{"formula": "B4 Mo1 Ta1 W2", "sg": "Pmm2, #25", "xc": "r2SCAN meta-GGA", "net magnetic moment μ [μ_B/atom]": 0.00}